## YRh6As4 (space group P-6m2)
DFT (r2SCAN) results
net magnetic moment: 0.00 μB per atom

## Ca4NiO6 (space group R-3c)
DFT (r2SCAN) results
electronic permittivity by r2SCAN: 4.99

## Ga2Te3 (space group Cc)
the study of doping limits (r2SCAN, against HSE06's band edges) results
n-type doping limit below the conduction-band bottom: 0.17 eV
p-type doping limit above the valence-band top: -0.19 eV

## Ag2MgSiTe4 (space group I-42m)
hybrid DFT (HSE06) results
computed least direct gap: 1.42 eV